PaC (Fm-3m) / r2SCAN meta-GGA / shear modulus 85 GPa / Young's modulus 220 GPa
LiCdBO3 (P-1) / r2SCAN+rVV10 / shear modulus 35 GPa / Young's modulus 93 GPa
Hf1 Te4 (P2_1/m) / r2SCAN+rVV10 / shear modulus 18 GPa / Young's modulus 42 GPa
Bi1 Ge5 La8 (I-4) / GGA-PBEsol / shear modulus 29 GPa / Young's modulus 73 GPa
Hf2 Sn1 (Pnma) / r2SCAN meta-GGA / shear modulus 57 GPa / Young's modulus 148 GPa
Ca4 Fe1 Ge7 O28 Zr4 (P1) / r2SCAN meta-GGA / shear modulus 47 GPa / Young's modulus 124 GPa
MgIn2Te4 (I-4) / r2SCAN meta-GGA / shear modulus 14 GPa / Young's modulus 35 GPa
Ca1 O4 Si1 Sr1 (Pnma) / r2SCAN meta-GGA / shear modulus 44 GPa / Young's modulus 113 GPa
Y2Ru (I4/mcm) / r2SCAN meta-GGA / shear modulus 24 GPa / Young's modulus 64 GPa
Co2 Hf2 Zn1 (Immm) / r2SCAN meta-GGA / shear modulus 59 GPa / Young's modulus 157 GPa
Al1 Cu2 Ga1 S2 Se2 (C2) / r2SCAN meta-GGA / shear modulus 35 GPa / Young's modulus 91 GPa
B3 Ca4 La1 O10 (Cm) / r2SCAN meta-GGA / shear modulus 41 GPa / Young's modulus 109 GPa
Al16 Fe3 Y4 (Pm) / r2SCAN meta-GGA / shear modulus 57 GPa / Young's modulus 140 GPa
MnP-type MoAs (Pnma) / r2SCAN meta-GGA / shear modulus 87 GPa / Young's modulus 224 GPa
Mo1 O32 Sr16 V7 (P-1) / r2SCAN+U / shear modulus 78 GPa / Young's modulus 196 GPa
Ba2 Ni1 O3 P1 Sc1 (P4/nmm) / r2SCAN meta-GGA / shear modulus 48 GPa / Young's modulus 123 GPa
LiSc4Se5 (I4/m) / r2SCAN meta-GGA / shear modulus 49 GPa / Young's modulus 120 GPa
CaRu2Al2B (P4/mmm) / GGA-PBEsol / shear modulus 83 GPa / Young's modulus 205 GPa
Al1 Ni4 (I4/m) / r2SCAN meta-GGA / shear modulus 86 GPa / Young's modulus 226 GPa
Sc2BiO (P4/nmm) / r2SCAN+rVV10 / shear modulus 40 GPa / Young's modulus 106 GPa
As1 Ir2 O6 (C2/m) / GGA-PBEsol / shear modulus 87 GPa / Young's modulus 216 GPa
Nd1 O3 V1 (Pnma) / r2SCAN+U+rVV10 / shear modulus 89 GPa / Young's modulus 231 GPa
Mg1 Mn1 O5 P1 (Cc) / r2SCAN+U / shear modulus 52 GPa / Young's modulus 135 GPa
LiMnHfSe4 (Imma) / r2SCAN meta-GGA / shear modulus 19 GPa / Young's modulus 51 GPa
Cu16 Ni47 Sn1 (I4/mmm) / r2SCAN meta-GGA / shear modulus 84 GPa / Young's modulus 221 GPa
ordered Sc0.5In0.5N (Pmc2_1) / r2SCAN meta-GGA / shear modulus 48 GPa / Young's modulus 129 GPa
Bi1 Ca2 O6 V1 (Cmc2_1) / r2SCAN meta-GGA / shear modulus 32 GPa / Young's modulus 82 GPa
Al1 Sr2 Zn2 (Immm) / r2SCAN meta-GGA / shear modulus 20 GPa / Young's modulus 51 GPa
Fe3 Ga16 Sc4 (P4/mmm) / r2SCAN meta-GGA / shear modulus 52 GPa / Young's modulus 132 GPa
SrMg (Pm-3m) / r2SCAN+rVV10 / shear modulus 13 GPa / Young's modulus 32 GPa
Cd1 O2 Rb2 (Pbcn) / r2SCAN meta-GGA / shear modulus 14 GPa / Young's modulus 38 GPa
Pt1 S2 Y4 (R-3m) / r2SCAN+rVV10 / shear modulus 34 GPa / Young's modulus 89 GPa